DFT results

SOGGA gives magnesium replacing indium (MgIn) in ordered In0.25Ga0.25Al0.5N (P-42c) (1 in 4) (remark: doubtful: the moment doesn't fit the electron count, so bands are partly filled on this k-mesh) a net magnetic moment of the simulation cell (spin only) of 0.710 μ_B and a largest atomic spin magnetic moment of 0.100 μ_B.
LAK predicts that AlSr2GeAs (P21/m) (remark: doubtful: it includes the strain energy of another functional's geometry) has a formation energy of -0.7 eV/atom.
hybrid DFT (HSE06) gives the (110) facet of AlRhIrMg (F-43m) (10.7 Å film) a workfunction of 4.5 eV.
SCAN+rVV10 gives the (110) facet of Fe2MoV (P4/mmm) (3.9 Å film) (remark: doubtful) a workfunction of 4.3 eV.
HISS+SOC predicts that the (11-20) facet of ordered In0.5Ga0.5P0.25Sb0.75 (P3m1) (4.3 Å film) has an ionisation energy of 5.7 eV.
DFT (r2SCAN) gives magnesium replacing vanadium (Mg_{V}) in α-VSr2O4 (1 in 5) an electronic DOS in a window of about ±0.4 eV centered on the Fermi energy of 0.188 states/eV per atom, a degree of spin polarisation around EF of 89.94 %, a net magnetic moment of the simulation cell (spin only) of 2 μ_B and a largest atomic spin magnetic moment of 0.437 μ_B.
r2SCAN+rVV10 predicts that neutral hydrogen at an interstitial site (H_{i}) in Co9B2Ge4 (I-42m) (30-atom cell) has an electronic DOS in a window of about ±0.4 eV centered on the Fermi energy of 0.481 states/eV per atom, a degree of spin polarisation around EF of -24.58 %, a net magnetic moment of the simulation cell (spin only) of 13.93 μ_B and a largest atomic spin magnetic moment of 0.992 μ_B.
hybrid DFT (HSE06) predicts that the (110) facet of GaIrTiMg (F-43m) (10.9 Å film) has a computed band-gap energy of 0.0 eV.
DFT-PBEsol gives the (010) facet of AlInTe3 (P21/c) (12.2 Å film) an ionisation energy of 5.4 eV.
DFT-PBEsol gives BaCaCu8P4 (C2/m) a mean atomic volume of 16 Å³/atom.
HISS predicts that the (100) facet of Cr3Mo4 (I4/mmm) (7.5 Å film) has a computed band-gap energy of 0.0 eV.
DFT (LDA) gives titanium replacing zirconium (TiZr) (site 2 of 2) in Zr3Sc2CaN6 (P-1) (1 in 9) an electronic DOS in a window of about ±0.4 eV centered on the Fermi energy of 0.216 states/eV per atom.
r2SCAN+SOC predicts that GaZr4N2S (P-6m2) has an electronic DOS in a window of about ±0.4 eV centered on the Fermi energy of 0.389 states/eV per atom.
SevenNet-0 (machine-learned potential) gives chromium replacing platinum (CrPt) (site 2 of 2) in Pt3Fe (P4/mmm) (1 in 24) an energy of substitution of -0.4 eV.
hybrid DFT (HSE06) gives a neutral phosphorus monovacancy (VP) (site 2 of 2) in cadmium diphosphate (P-1) (44-atom cell) a computed largest gap near EF of 3.446 eV, a computed HOMO-LUMO gap of 3.446 eV, a net magnetic moment of the simulation cell (spin only) of 3 μ_B and a largest atomic spin magnetic moment of 0.887 μ_B.
hybrid DFT (HSE06) predicts that copper replacing gold (CuAu) in Au2Nb (Cmcm) (1 in 24) has an energy of substitution of 0.4 eV.